Computed values

1. 4H-silicon carbide, Rh_C, 4H polytype, quasi-cubic (k) C site, charge -1, Rh relaxed off the site, no free-carrier scattering, averaged over directions: r²SCAN + T-matrix and Boltzmann transport (remark: this method missed its lab check on dopants that give free carriers; the defect's scattering is probably a little low; rough, as it's largely extrapolated to long waves) 300 K lattice thermal conductivity at a defect density of 1E21 cm-3 50.1 W/m-K